The reaction O-H* + Ru(chd)(CO)3 → O-Ru(CO)3(chd·H)* (Ru(chd)(CO)3 = tricarbonyl(1,3-cyclohexadiene)ruthenium) at a full inhibitor layer of butylphosphonic acid (bound by BuPO3H2 + OH* → PC4H10O3* + H2O; 3.4 per nm²) on amorphous SiO₂ surface with an OH density of 4.1 nm⁻² (1.45 nm² slab cell, gas phase at 10 Pa) was studied in transition-state theory on ωB97M-V//r2SCAN+rVV10 (remark: not checked against measurements; from a constrained structure, not a true saddle; one patch of a glass that a learned potential made; the final products' energy is unknown; the slab has a lower form; with estimated vibrations), where its common logarithm of the net per-site reaction rate in s⁻¹ at 150 °C, competition from other reactions ignored equals -55.1, its common logarithm of the net per-site reaction rate in s⁻¹ at 250 °C, competition from other reactions ignored equals -44.9 and its common logarithm of the net per-site reaction rate in s⁻¹ at 350 °C, competition from other reactions ignored equals -37.9.

Within transition-state theory on HSE06-D3(BJ)//r2SCAN+rVV10, the reaction [C2H3O2]* + Hf(NO3)4 → NO3* + [C2H3O2]Hf(NO3)3 at a full inhibitor layer of acetic acid (bound by AcOH + NH2* → C2H3O2* + NH3; 4.3 per nm²), less one molecule per cell, on amorphous Si3N4 with 4.3 NH2 and 4.3 NH per nm² (1.16 nm² cell, gas at 10 Pa) (remark: not checked against measurements; from a constrained structure, not a true saddle; its edge-sharing tetrahedra may be unusually reactive; one patch of a glass that a learned potential made; the slab has a lower form; with estimated vibrations) is found to have a common logarithm of the net per-site reaction rate in s⁻¹ at 150 °C, competition from other reactions ignored of -17.3, a common logarithm of the net per-site reaction rate in s⁻¹ at 250 °C, competition from other reactions ignored of -14.7 and a common logarithm of the net per-site reaction rate in s⁻¹ at 350 °C, competition from other reactions ignored of -12.9.